Compound, Theory, Structural energy difference ΔE relative to the hcp phase [meV per atom]
fcc zinc, RPA@r2SCAN, 12.28